DFT results

lutetium gallium aluminum oxide Lu$_{2}$GaAlO$_{6}$ in P$\bar{6}$m2, #187 / revTPSS / directionally averaged hole effective mass (harmonic mean): 1.136 mₑ
Al8Se5S3 in Cm / DFT (LDA) / directionally averaged hole effective mass (harmonic mean): 0.532 mₑ
GeSi$_{6}$C$_{7}$ in R3m, #160 / DFT (PBE) / directionally averaged hole effective mass (harmonic mean): 0.611 mₑ
PbSO3 in P21/m, +2.25% biaxial strain in the (010) plane / LAK / directionally averaged hole effective mass (harmonic mean): 2.873 mₑ
BiSbTe$_{3}$ in Cc, #9 / DFT (PBEsol) (remark: doubtful: the gap is so narrow that the bands may be inverted) / directionally averaged hole effective mass (harmonic mean): 0.551 mₑ [measured: BiSbTe3 (R-3m): hole mass 0.14 m_e (single crystal, cyclotron mass, field normal to sample surface, p-type metallic sample, Shubnikov-de Haas oscillations)]
orthorhombic SiSe2 in Ibam, +0.75% biaxial strain in the (001) plane / rev-vdW-DF2 / directionally averaged hole effective mass (harmonic mean): 1.265 mₑ
SnTeO$_{4}$ in Cmmm, #65 / DFT (LDA) / directionally averaged hole effective mass (harmonic mean): 0.608 mₑ
BiSbSTe$_{2}$ in R3m, #160 / LDA (VWN) / directionally averaged hole effective mass (harmonic mean): 0.187 mₑ